DFT results

| formula | space group | method | remark | calculated E$_g$ [eV] |
|---|---|---|---|---|
| HfZr2S2Te3Se | P1 | HISS | doubtful | 0.47 |